First-principles data

Within GGA-PBEsol, Mo-site Au impurity at the mixed dislocation (b = 1/2⟨111⟩, character angle 71°) in Mo (Im-3m) (b = 1/2⟨111⟩, line direction ⟨111⟩, slip plane (110), defect spacing of 8.1 Å along the line) is found to have a nearest-neighbor distance of Au at the dislocation core of 2.65 angstrom, a net charge of Au at the dislocation core from Löwdin population analysis of 0.53 e, a distance of the lowest-energy site from the dislocation core centre of 2.1 angstrom and an excess Voronoi volume of its most stable site in the clean dislocation core of 12.4 %.
Within r²SCAN, interstitial Au in a-Si:H with 10 at.% H (net charge +1, mean of per-cell minimum-energy sites) (remark: this method missed its lab check; a learned potential made the glass) is found to have a nearest-neighbour distance from Au of 2.30 angstrom.
Substitutional Au on the Al site at the 1/2⟨110⟩ edge dislocation in Al (Fm-3m) (b = 1/2⟨110⟩, line direction ⟨112⟩, slip plane (111), defect spacing of 9.8 Å along the line) was studied in GGA-PBEsol, where its nearest-neighbor distance of Au at the dislocation core equals 2.66 angstrom, its net charge of Au at the dislocation core from Löwdin population analysis equals 0.77 e, its distance of the lowest-energy site from the dislocation core centre equals 3.4 angstrom and its excess Voronoi volume of its most stable site in the clean dislocation core equals -2.0 %.
Au interstitial in a-As2Se3 (net charge -1, mean of per-cell minimum-energy sites) was studied in r²SCAN (remark: this method missed its lab check; a learned potential made the glass; the guest binds to a flaw of the glass in some cells), where its nearest-neighbour distance from Au equals 2.42 angstrom.